When lanthanum manganese cobalt silicide (La2MnCoSi6) in Amm2 (-1.5% biaxial strain in the (001) plane) is calculated with PBEsol (remark: without LO-TO splitting), the highest zone-center phonon frequency is 408 cm⁻¹. We ran r²SCAN on magnesium thallium selenide (MgTl2Se4) in P-42m and found that its volume is 29.8 Å³ per atom.